First-principles data

When the recoil ejection of W from the surface of bare W(100) (kick 25° from the outward normal at a random open azimuth to the W atom, which has 9 W-W bonds to the surface and is outermost, 0.80 nm² cell at 0 K, one trajectory after a recoil of 13.4 eV) is calculated with r2SCAN molecular dynamics, the rise of the W (at 17.44 fs) is 0.58 Å, the rise of the W (at 32.99 fs) is 1.05 Å, the rise of the W (at 49.53 fs) is 1.51 Å, the rise of the W (at 70 fs) is 2.02 Å, the rise of the W (at 94.9 fs) is 2.55 Å and the rise of the W (at 121.36 fs) is 3.03 Å. We ran r2SCAN-D4//ωB97X-D3(BJ) on the gas-phase insertion Ti(N(CH3)2)2Cl2 + SiF2 → Ti(N(CH3)2)2(SiClF2)Cl (remark: the same calculation in ωB97M-V missed its lab check on activation energies; a lower saddle may exist) and found that its activation enthalpy at 298 K (from separated reactants, singlet path) is -35.5 kJ/mol. When NiCl2 + PH3 → Ni(PH2)Cl + HCl (gas-phase protonolysis) is calculated with PBE0-D3(BJ)//ωB97X-D3(BJ) (remark: the same calculation in ωB97M-V missed its lab check on transition metals' reaction enthalpies), the reaction enthalpy at 298 K is 78.7 kJ/mol. We ran transition-state theory on RPBE//r2SCAN+rVV10 on the reaction NH2* + H2O → OH* + NH3 (surface group's replacement) on amorphous Si2N2O with 1.7 NH2, 3.4 OH and 3.4 NH per nm² (cell area 1.18 nm²) (remark: not checked against measurements; its edge-sharing tetrahedra may be unusually reactive; one patch of a glass that a learned potential made) and found that its log10 of the rate constant of crossing the barrier in s⁻¹ (from the adsorbed state, 300 °C) is 2.5. We ran DFT-r2SCAN on Ba on Hf's site next to interstitial H in monoclinic HfO2 (P21/c) (net spin 0 μB at charge +1 and 1 μB at charge 0) (remark: one charge is never the lowest (negative U); the carrier changes its orbital on the way; the host also self-traps holes; from an extrapolated curve; such barriers missed their lab check, and real ones can be far lower) and found that its classical capture barrier from the configuration-coordinate curves (hole capture at charge 0) is 0.63 eV and its Marcus capture barrier (hole capture at charge 0) is 0.72 eV. We ran DFT-r2SCAN on an O atom (bonded to 2 In and 2 Zn; 2.86 Å from the defect) at an O vacancy holding two H (charge +2; as one H on metal and a hydroxyl; the missing O was bonded to 2 In and 2 Zn; nearest metals Zn at 1.9 Å, In at 2.4 Å, Zn at 2.7 Å, In at 2.7 Å and Zn at 3.1 Å) in In-Zn-O in the amorphous phase (In:Zn at. ratio 1:2) (remark: not checked against measurements; a learned potential made the glass; without the cell's charged background, about 0.2 eV higher per unit of positive charge; with the core hole its sign may differ) and found that its initial-state O 1s binding-energy shift (relative to its element's mean in the defect-free film) is 0.17 eV and its initial-state O 1s binding-energy shift (relative to the same atom without the defect) is 0.39 eV. We ran PBEsol on r2SCAN+rVV10 geometries on perovskite CaTiO3:Na,Nb (2 Na_Ca + 2 Nb_Ti per 8 f.u.) (P1, one SQS, σ_ij = 0, pseudocubic frame with a ≤ b ≤ c) (remark: not checked against measurements) and found that its mean Born effective charge of O along a is -3.08 e, its mean Born effective charge of O along b is -3.05 e and its mean Born effective charge of O along c is -2.95 e. When In on P's site in zinc-blende InP (F-43m) (charge +2, spin 1, about C3v symmetry, nucleus: P with 4 In at 2.54 to 2.59 Å, 3.99 Å from the atom with the most spin, mean of 3 alike) is calculated with r2SCAN on HSE06 geometries (remark: the ground state is unsure; the isotropic part lacks core polarization), the isotropic ³¹P hyperfine coupling a is 28.7 MHz and the axial ³¹P hyperfine coupling b (A∥ = a + 2b) is 8.46 MHz. When H interstitial near the o-HfO2(100)/a-Al2O3 interface (host a-Al2O3, depth from interface 1: 3.6 Å, bonded neighbors: 1 O at q = +1, 2 Al at q = -1) is calculated with TASK (remark: one site in one model; a metastable level in HSE06; the same calculation in HSE06 missed its lab check), the transition level above valence band of orthorhombic HfO2 (0/-1) is 1.56 eV. We ran DFT-HSE06 on Hf replacing Si next to an O interstitial in quartz (silica) (P3_221) (lowest-energy structure taken separately for each charge) (remark: depends on the cell's size; not checked against measurements) and found that its pressure coefficient of the transition level's height above the valence band (-1/-2) is 91 meV/GPa and its pressure coefficient of the transition level's depth below the conduction band (-1/-2) is 14 meV/GPa. We ran PBEsol ΔSCF on r2SCAN+rVV10 geometries on a Cl atom (in Cl4W; bonded to W) of the adsorbed product of the step WCl5 → WCl4* + Cl* on pristine Co(0001) (surface coverage 1.19 nm⁻²) (remark: its lab check passed, but had no case like this; the program warned about the relaxation's electronic state; the product may have lower forms) and found that its core-level Cl 2p3/2 binding energy (from the Fermi level, calibrated to one measured line) is 198.29 eV. We ran harmonic transition-state theory on r2SCAN+rVV10//rev-vdW-DF2 on the elementary step CH3CHNCH3* → CH3CNCH3* + H* on the Al/Cu-terminated η2-CuAl(001) surface, with cell axes ordered b < c < a (remark: the same calculation in rev-vdW-DF2 missed its lab check on barriers) and found that its log10 of the forward rate constant in s⁻¹ (200 °C) is 9.5, its log10 of the forward rate constant in s⁻¹ (300 °C) is 10.2, its log10 of the forward rate constant in s⁻¹ (400 °C) is 10.7, its log10 of the backward rate constant in s⁻¹ (300 °C, per site at unit coverages) is 9.0 and its log10 of the reaction probability per collision from the gas (300 °C) is 0.0. When IrCl(CO)3 + SiH2I2 → IrI(CO)3 + SiH2ClI (gas-phase ligand exchange) is calculated with transition-state theory with Eckart tunneling on PW6B95-D3(BJ)//ωB97X-D3(BJ) (remark: not checked against measurements), the log10 of the rate constant in cm³ molecule⁻¹ s⁻¹ (100 °C, high-pressure limit) is -22.6, the log10 of the rate constant in cm³ molecule⁻¹ s⁻¹ (200 °C, high-pressure limit) is -21.1, the log10 of the rate constant in cm³ molecule⁻¹ s⁻¹ (300 °C, high-pressure limit) is -20.2 and the log10 of the rate constant in cm³ molecule⁻¹ s⁻¹ (400 °C, high-pressure limit) is -19.5. When an O atom (bonded to 2 Ga and 1 Zn at 1.81 to 1.98 Å) in In-Ga-Zn oxide (amorphous, 1:3:6 metal atomic ratio) (defect-free, melt-quenched sample 8) is calculated with HSE06 on r2SCAN geometries (remark: such values missed their lab check; a learned potential made the glass), the quadrupole coupling C_Q of ¹⁷O is 5.14 MHz. We ran optB86b-vdW on r2SCAN geometries on In replacing Ti in Ti2AlN (P6_3/mmc) (remark: not checked against measurements) and found that its solution energy (against bulk In and bulk Ti) is 3.69 eV. When an ordered monolayer of the alkene C13H27N (Ge-H* + R-CH=CH2 → Ge-CH2CH2R*, R = 11-aminoundecyl) on hydrogen-terminated germanium (100) 2×1 surface with one hydrogen atom on every dimer atom (coverage 3.13 molecules nm⁻², 1 per surface cell) is calculated with rev-vdW-DF2 (remark: this kind of calculation missed its lab check; such tilts were far too large), the tilt of the tails from the surface normal is 57 degrees.